When a ruthenium-for-indium substitution in bixbyite indium oxide (In site of S6 symmetry, q = +2, 3 unpaired electrons) is calculated with PBEsol, the Ru–O distance to the 6 nearest O neighbors is 1.98 Å and the Ru–O bond-stretching force constant (6 nearest O neighbours) is 6.8 eV/Å².